Calculations on Ga5AlN6 (P31m) (uniaxial strain ε = +2% along [11-20]) with DFT (LDA) yield a theoretical band gap of 1.92 eV.